1. 4H-SiC (P63mc), Mo(i), 4H polytype, charge +1, spin 1/2, about C3v symmetry, nucleus: Si with 4 C at 1.86 to 1.89 Å, 4.91 Å from the atom with the most spin, mean of 3 alike: HSE06 (remark: the isotropic part lacks core polarization) isotropic ²⁹Si hyperfine coupling a -5.42 MHz, axial ²⁹Si hyperfine coupling b (A∥ = a + 2b) -0.36 MHz